Crystal, Space group, Method, Result
Y2Pt2BiSb, Pm, DFT-r2SCAN, mean Bader charge (Y) 1.76 e; mean Bader charge (Pt) -1.52 e; mean Bader charge (Bi) -0.25 e; mean Bader charge (Sb) -0.23 e
RaV12S16, Cm, DFT-r2SCAN, mean Bader charge (Ra) 1.64 e; mean Bader charge (V) 1.41 e; mean Bader charge (S) -1.16 e
Y3AgAu2Zn2In, Amm2, DFT-r2SCAN, mean Bader charge (Y) 1.73 e; mean Bader charge (Ag) -0.90 e; mean Bader charge (Au) -1.78 e; mean Bader charge (Zn) -0.23 e; mean Bader charge (In) -0.28 e
ThCo, Cmcm, DFT-r2SCAN, mean Bader charge (Th) 1.17 e; mean Bader charge (Co) -1.17 e
YbNiIn4, Cmcm, DFT-r2SCAN, mean Bader charge (Yb) 1.35 e; mean Bader charge (Ni) -0.69 e; mean Bader charge (In) -0.17 e
Ca2Rh5GaB2, P4/mbm, DFT-r2SCAN, mean Bader charge (Ca) 1.30 e; mean Bader charge (Rh) -0.55 e; mean Bader charge (Ga) 0.32 e; mean Bader charge (B) -0.09 e
quadruple perovskite TmCu3Mn4O12, Im-3, r²SCAN+U, mean Bader charge (Tm) 2.24 e; mean Bader charge (Cu) 1.21 e; mean Bader charge (Mn) 1.98 e; mean Bader charge (O) -1.15 e
Sr2Au6GaSn, Pmmn, DFT-r2SCAN, mean Bader charge (Sr) 1.49 e; mean Bader charge (Au) -0.65 e; mean Bader charge (Ga) 0.55 e; mean Bader charge (Sn) 0.33 e
Sr2AgGa3, Pmm2, DFT-r2SCAN, mean Bader charge (Sr) 1.39 e; mean Bader charge (Ag) -0.83 e; mean Bader charge (Ga) -0.65 e
Mn4Co3Ni, P4/mmm, DFT-r2SCAN, mean Bader charge (Mn) 0.50 e; mean Bader charge (Co) -0.48 e; mean Bader charge (Ni) -0.56 e
BaAg2In, P63/mmc, DFT-r2SCAN, mean Bader charge (Ba) 1.27 e; mean Bader charge (Ag) -0.57 e; mean Bader charge (In) -0.14 e
Rb3LiSi4, Pnma, DFT-r2SCAN, mean Bader charge (Rb) 0.75 e; mean Bader charge (Li) 0.86 e; mean Bader charge (Si) -0.78 e
PuHBrCl, R3m, r²SCAN+rVV10, mean Bader charge (Pu) 1.88 e; mean Bader charge (H) -0.56 e; mean Bader charge (Br) -0.62 e; mean Bader charge (Cl) -0.69 e
C8H12CdCl2N6O6, P-1, r²SCAN+rVV10, mean Bader charge (Cd) 1.26 e; mean Bader charge (C) 0.88 e; mean Bader charge (O) -0.91 e; mean Bader charge (N) -0.94 e; mean Bader charge (H) 0.35 e; mean Bader charge (Cl) -0.69 e
Ce6NbO12, R-3, r²SCAN+U, mean Bader charge (Ce) 2.19 e; mean Bader charge (Nb) 2.86 e; mean Bader charge (O) -1.33 e
CuAuS, Cmcm, DFT-r2SCAN, mean Bader charge (Cu) 0.49 e; mean Bader charge (Au) 0.05 e; mean Bader charge (S) -0.54 e
ScMgZrAl, F-43m, DFT-r2SCAN, mean Bader charge (Sc) 1.25 e; mean Bader charge (Mg) 1.30 e; mean Bader charge (Zr) 0.04 e; mean Bader charge (Al) -2.58 e
Ti5V5Si6, Amm2, DFT-r2SCAN, mean Bader charge (Ti) 1.16 e; mean Bader charge (V) 0.74 e; mean Bader charge (Si) -1.58 e
K2Tl3Br5, C2/m, r²SCAN+rVV10, mean Bader charge (K) 0.85 e; mean Bader charge (Tl) 0.65 e; mean Bader charge (Br) -0.73 e
Zr2MnB2, P4/mbm, DFT-r2SCAN, mean Bader charge (Zr) 1.50 e; mean Bader charge (Mn) -0.07 e; mean Bader charge (B) -1.47 e
HoCo12B6, R-3m, DFT-r2SCAN, mean Bader charge (Ho) 1.78 e; mean Bader charge (Co) 0.04 e; mean Bader charge (B) -0.37 e
Ca2SeBr2, P-3m1, r²SCAN+rVV10, mean Bader charge (Ca) 1.53 e; mean Bader charge (Se) -1.50 e; mean Bader charge (Br) -0.78 e
Sr2Zn2Sb3, C2/m, r²SCAN+rVV10, mean Bader charge (Sr) 1.40 e; mean Bader charge (Zn) 0.28 e; mean Bader charge (Sb) -1.12 e
Sr2Zn3Sn5, Ibam, DFT-r2SCAN, mean Bader charge (Sr) 1.43 e; mean Bader charge (Zn) -0.17 e; mean Bader charge (Sn) -0.47 e